First-principles data

Compound, Symmetry, Theory, Compression modulus [GPa]
TlIn4Cl2Br3, C2/m, PET-MAD-S 1.6 (machine-learned potential), 18
AlCuNiZr, P6₃mc, DFT (PBEsol), 151
GaIn₂Ag₃Pd₃Pt₃, Cmm2, DFT (r2SCAN), 149
TiNb3, Fm-3m, DFT (PBEsol), 164
Ba2Ag2SeTeCl2, P4mm, HISS+SOC, 37
GeSn8C, R3m, MACE-MPA-0 (machine-learned potential), 42
CsZnScF6, P312, DFT (PBEsol), 32
Mo₄Si₂CN, P3̄m1, PET-OMat-S (machine-learned potential), 221
ordered NbW₀.₅Mo₀.₅, P4mm, DFT (PBEsol), 238
AlZn₂LiO₄, I4̄2m, MACE-MPA-0 (machine-learned potential), 114
NbRh2Al, P4/mmm, DFT (PBEsol), 229
InAg₂Ca, P4/mmm, PET-OMAD-S (machine-learned potential), 56
AuLa₂Ge, Fm3̄m, SevenNet-l3i5 (machine-learned potential), 66
AlGaS₃, R3c, PET-OMAD-S (machine-learned potential), 96
InPdBa, P6̄m2, PET-MAD-S 1.6 (machine-learned potential), 46
RhKSe₂, R3̄m, PET-OMat-S (machine-learned potential), 50